Computed values

## Mo3B2 (P4/mbm), dilute Cd solute
DFT (r2SCAN) results
dilute heat of solution of Cd: 2.04 eV
enthalpy of solution of Cd at saturation: 2.04 eV
Cd solute misfit volume ΔV: 2.6 Å3

## Cs2K4Zn2O5 (P42/mnm), (201) surface
DFT (r2SCAN) results
γ_surf: 0.4 J m-2

## Tl7Er (P4/mmm), no spin
r2SCAN+rVV10 results
E_f: -0.1 eV/atom

## SnTa5 (Cmmm)
DFT (r2SCAN) results
particle elongation (Gibbs–Wulff construction): 1.01
particle flatness (Wulff model): 1.091
weighted surface energy of the Wulff shape: 2.25 J m-2
E_f of a 5 nm nanoparticle: 0.283 eV/atom
sphericity (Wulff construction): 0.94

## Sc3YO6 (P2_1/m), substitutional Mn on the Sc site
r2SCAN, against HSE06's band edges results
EC − ED: 2.00 eV
acceptor charge transition level referenced to the VBM: 2.82 eV
depth of the defect's deepest level from the nearer band edge: 2.00 eV

## FeVZr(2 1 1) (Amm2)
DFT (r2SCAN) results
γ_surf: 2.4 J m-2

## Au2Pd5Ta (I4/mmm), interstitial O
DFT (r2SCAN) results
O binding energy (one added atom): 0.77 eV
ΔV_rel(O_i): 10.5 Å3
O-induced change in net cell magnetic moment (one atom added): 0.00 μ_B

## ZrTiAs (I4/mmm)
DFT (r2SCAN) results
ρ_calc: 6.69 g/cc
energy relative to competing phases: -85 meV per atom
cohesive energy of the solid: 5.51 eV/atom
electronic DOS g(EF): 0.46 per eV per atom